DFT results

Formula & Space group & Case & Method & Remark & ΔE_sub [eV] \\
\hline
monoclinic Be2HgZn3Te6 & No. 8 & chlorine dopant on a tellurium site (site 6 of 6), 1 out of 18 & DFT (r2SCAN) & doubtful & 0.8 \\
Sr2ZnIn2 & C2/m & Ga substituting for Zn, 1 in 6 & MACE-MPA-0 (machine-learned potential) & - & -0.3 \\
orthorhombic Pd4SiP & No. 70 & lead dopant on a silicon site, 1 out of 4 & vdW-DF-cx & doubtful: it includes the strain energy of another functional's geometry & 2.0 \\
monoclinic Sc5SbSe4 & No. 12 & tellurium dopant on a selenium site (site 1 of 2), 1 out of 12 & r²SCAN+D3(BJ)+SOC & doubtful: it includes the strain energy of another functional's geometry & 1.1 \\
Sc4AsSe3 & I4/mmm & Sb substituting for As, 1 in 4 & DFT (r2SCAN) & - & 1.4 \\
tetragonal U2N2Te & No. 139 & oxygen dopant on a nitrogen site, 1 out of 10 & DFT (r2SCAN) & doubtful: it includes the strain energy of another functional's geometry & -2.6 \\
rhombohedral CsRb4I5 & No. 166 & thallium dopant on a rubidium site (site 2 of 2), 1 out of 12 & vdW-DF3-opt2 & - & 1.9 \\
trigonal IrGe4 & No. 152 & platinum dopant on a germanium site (site 2 of 3), 1 out of 24 & DFT (r2SCAN) & - & -0.1 \\
hexagonal Y5Ge3 & No. 193 & bismuth dopant on an yttrium site (8-fold site), 1 out of 20 & DFT-PBEsol & - & 1.5 \\
ecandrewsite (zinc metatitanate) & - & sodium dopant on a titanium site, 1 out of 8 & WC & doubtful: it includes the strain energy of another functional's geometry & 10.5 \\
LaGe2TaO8 & I-4 & Al substituting for Ge (site 1 of 2), 1 in 4 & DFT (r2SCAN) & - & -1.4 \\
stannite Cu2HgGeS4 & No. 121 & manganese dopant on a copper site, 1 out of 8 & AM05 & doubtful: it includes the strain energy of another functional's geometry & 0.6 \\
orthorhombic BaAl2S2Se2 & No. 66 & arsenic dopant on a sulfur site, 1 out of 8 & mBEEF & doubtful: it includes the strain energy of another functional's geometry & 3.0 \\
tetragonal ScAuIn5 & No. 123 & aluminum dopant on an indium site (11-fold site), 1 out of 20 & DFT (r2SCAN) & - & 0.1 \\
Cr3Si-type Mo3Pt & - & arsenic dopant on a platinum site, 1 out of 8 & SCAN+rVV10 & doubtful: it includes the strain energy of another functional's geometry & 0.3 \\
rhombohedral MgCr3VS8 & No. 160 & tin dopant on a chromium site, 1 out of 6 & DFT-PBEsol & - & 0.8 \\
CsFeF4 & P4/nmm & Ra substituting for Cs (site 2 of 2), 1 in 4 & DFT-PBEsol & not the ground state; doubtful: the cell's symmetry or starting geometry may have kept it from a lower structure & -3.2 \\
Fe6BGe2 & P-62m & Si substituting for Ge, 1 in 6 & DFT (r2SCAN) & - & -0.7 \\
rock-salt TaC & Fm-3m & Rh substituting for Ta, 1 in 16 & DFT-PBEsol & doubtful & 4.2 \\
cubic NiSi2 (nickel disilicide) & No. 225 & indium dopant on a nickel site, 1 out of 16 & MACE-MPA-0 (machine-learned potential) & - & 4.6 \\
tetragonal InGa4P3As2 & No. 119 & germanium dopant on an arsenic site, 1 out of 6 & hybrid DFT (HSE06) & doubtful: it includes the strain energy of another functional's geometry & 1.6 \\
Ir5Sn7 & I4mm & Pt substituting for Ir (9-fold site), 1 in 15 & SCAN+rVV10 & doubtful: it includes the strain energy of another functional's geometry & -0.5 \\
hexagonal Ti5Ge3 & No. 193 & iron dopant on a titanium site (8-fold site), 1 out of 20 & SevenNet-0 (machine-learned potential) & - & 1.0 \\
full-Heusler Co2FeAl & - & manganese dopant on a cobalt site, 1 out of 16 & DFT (LDA) & doubtful: it includes the strain energy of another functional's geometry & 1.2 \\